KTaOI4 [C2] by r2SCAN+rVV10 shifted to the HSE06 gap -> refractive index for 589 nm light polarised parallel to the b-axis 2.37, refractive index n for 589 nm light polarised normal to (001) 2.93, a-axis refractive index at 589 nm 3.23
monoclinic CuZnV₂O₇ [C2, #5] by DFT (r2SCAN) -> K/G 2.09, v_l 5.28 km/s, shear wave velocity 2.86 km/s, mean sound speed 3.19 km/s, characteristic Debye temperature Θ 402 K, minimum lattice contribution to the thermal conductivity 1.1 W/(m K)